First-principles data

RbBiO₂ in C2/c by DFT-r2SCAN => bulk modulus 27 GPa
B1 BaO by DFT-r2SCAN => bulk modulus 76 GPa; vs measured: bulk modulus 74.06 GPa (298 K, isothermal)
MgCd2S3 in Cmc21 by r2SCAN+rVV10 => bulk modulus 62 GPa
Zr₄Ti₃ in P-6 by DFT-r2SCAN => bulk modulus 92 GPa
FeB-type MnB in Pnma by DFT-r2SCAN => bulk modulus 271 GPa
Ra₂HCl₂F in P4/nmm by DFT-r2SCAN => bulk modulus 37 GPa
CuFe₂GaTe₄ in I-42m by r2SCAN+rVV10 => bulk modulus 53 GPa
MnSn₂ in I4/mcm by DFT-r2SCAN => bulk modulus 56 GPa